MeSO3H adsorbed on amorphous HfO2 with 6.7 OH per nm², coverage 0.84 per nm², reacted: split into CH3SO3 (on Hf) and H (on O), 1 O-H bond opened by RPBE-D3//r²SCAN+rVV10 (remark: not checked against measurements; one small patch, and a learned potential made the glass; other products may be lower) -> E_ads for reactive adsorption from the gas phase (negative if exothermic) -1.78 eV